DFT results

| Compound | Theory | Remark | Result |
|---|---|---|---|
| AgMg (110)–LaScO3 (001) interface | r2SCAN+rVV10 | - | interface spacing 1.99 Å |
| a-Y0.5Zr0.5O1.27N0.32/4H-SiC insulator-semiconductor interface | r2SCAN with hybrid band edges | a learned potential made the glass | VBO (barrier for holes from 4H-SiC into Y0.5Zr0.5O1.27N0.32) 1.419 eV |
| cubic ZrN (100) deposited on cubic ZnSe (110) | r2SCAN+rVV10 | this method failed a lab check: work of separation | work of interfacial separation 1.00 J m⁻² |
| cubic TaC (100) on orthorhombic Ag2SiO3 (001) | r2SCAN+rVV10 with HSE06 band edges | this method failed a lab check: a barrier's change between two metals on one substrate | electron Schottky barrier 0.24 eV; hole Schottky barrier 1.77 eV |
| Os (0001)–SrO (110) interface | r2SCAN+rVV10 | this method failed a lab check: a work of adhesion's change between two substrates | work of separation (WoS) 1.33 J m⁻²; interfacial work of adhesion (bounded above by 2γ of the metal) 1.33 J m⁻²; Young contact angle θY 130 ° |
| orthorhombic TiSi (001) deposited on rhombohedral SnSb2Te4 (0001) | r2SCAN+rVV10 | - | d_min (film–substrate) 2.71 Å; interfacial dipole shift -0.30 eV |
| IrSn2/AlN (0001) contact | r²SCAN | - | interfacial energy per unit area (γ_int) 2.21 J m⁻² |
| Ia-3d Y3Al5O12(110) on Pnma LaLuO3(001) | r2SCAN+rVV10 with HSE06 band edges | - | valence-band edge of Y3Al5O12 above that of LaLuO3 -0.82 eV; conduction-band edge of Y3Al5O12 above that of LaLuO3 -1.13 eV |